Simulation summary

(100) face of silicon, 2×1 reconstructed and covered with one hydrogen per dimer atom, after gaining 5.1 HCl units per square nanometer, recoil ejection of SiH3 from the surface, SiH₃ group with 1 Si–Si back-bond and its Si at 2.39 Å below the outermost atom, launched as a whole with 4.047 eV along the outward normal, 1.18 nm² surface cell, T = 0 K, single trajectory by r2SCAN molecular dynamics => net restoring force F acting on the recoiling SiH₃ at 195.81 fs -0.05 eV/Å, net restoring force F acting on the recoiling SiH₃ at 241.3 fs -0.09 eV/Å, net restoring force F acting on the recoiling SiH₃ at 280.9 fs -0.01 eV/Å